{"formula": "Ca₂Zn₃Se₅", "sg": "R3m, #160", "xc": "LMBJ", "hole conductivity effective mass (directional harmonic mean) [m_e]": 0.764}
{"formula": "In2STe2", "sg": "Imm2", "xc": "DFT (r2SCAN)", "volume [Å³ per atom]": 34.0}
{"formula": "Au", "case": "[110] axis strained uniaxially by +3%", "xc": "WC", "DOS within ~0.2 eV of EF [states/eV per atom]": 0.277, "Fermi-surface average of vF [10⁵ m/s]": 13.75, "directionally averaged bare plasma frequency [eV]": 9.020, "(ρλ)_avg over directions [10⁻¹⁶ Ω m²]": 8.437, "σ (uniaxial, tension positive) [GPa]": 3.033, "experiment": "unstrained Au (Fm-3m): plasma energy = 8.7 eV"}
{"formula": "Cd₃SeTe₂", "sg": "P3m1, #156", "xc": "OFR2", "volume [Å³ per atom]": 32.1}
{"formula": "Rh₂NiInB", "sg": "P4/mmm, #123", "xc": "DFT (PBEsol)", "remark": "doubtful: the average over energy may be far from the value at the Fermi level itself, and can even change the other way", "DOS within ~0.2 eV of EF [states/eV per atom]": 0.220}
{"formula": "FrCdI₃", "sg": "Pm3̄m, #221", "xc": "hybrid DFT (HSE06)", "calculated band gap [eV]": 0.57}
{"formula": "Y₅InN₆", "sg": "P2/m, #10", "case": "ε_biax = +1.6% in the (010) plane", "xc": "DD-RSH-CAM", "calculated lowest direct bandgap [eV]": 1.732}
{"formula": "TaRh2Al", "sg": "P4/mmm", "xc": "hybrid DFT (HSE06)", "Debye temperature from elastic constants [K]": 431.3}
{"formula": "Lu₂N", "sg": "R3̄m, #166", "xc": "r2SCAN+D3(BJ)", "DOS within ~0.2 eV of EF [states/eV per atom]": 0.691, "Hill shear modulus [GPa]": 45.83, "E_VRH [GPa]": 119.4, "C11 [GPa]": 216.3, "C12 [GPa]": 61.06, "C13 [GPa]": 37.80}
{"formula": "Hf₂ZrAl₃", "sg": "Cmmm, #65", "xc": "DFT (LDA)", "DOS within ~0.2 eV of EF [states/eV per atom]": 0.762}
{"formula": "Tl₃VSe₄", "sg": "I4̄3m, #217", "case": "+4.5% (111) biaxial strain, out-of-plane dimension fixed", "xc": "DFT (r2SCAN)", "elastic strain energy [meV per atom]": 17.10, "half-trace of the in-plane stress tensor (compression negative) [GPa]": 1.818}
{"formula": "GaS", "sg": "R3̄m, #166", "xc": "rVV10", "lowest q = 0 optical phonon frequency ν_opt (minus sign if imaginary) [cm⁻¹]": 71.06}
{"formula": "anti-ThCr2Si2-type La₂BiO₂", "xc": "PET-OMAD-S (machine-learned potential)", "remark": "without LO-TO splitting", "highest Γ-point phonon frequency [cm⁻¹]": 451}
{"formula": "Sn₂GeSe₃", "sg": "P3m1, #156", "case": "ε_biax = -1.6% in the (112̄0) plane", "xc": "SOGGA11", "remark": "doubtful: differences from other cells or methods may come from unequal k-meshes, smearings or other settings; without LO-TO splitting", "highest Γ-point phonon frequency [cm⁻¹]": 187}
{"formula": "FeAlGe", "sg": "P4/nmm, #129", "xc": "DFT (PBEsol)", "DOS within ~0.4 eV of EF [states/eV per atom]": 0.660}
{"formula": "TiOs₂Ge", "sg": "Fm3̄m, #225", "xc": "DFT (r2SCAN)", "remark": "without LO-TO splitting", "highest Γ-point phonon frequency [cm⁻¹]": 261}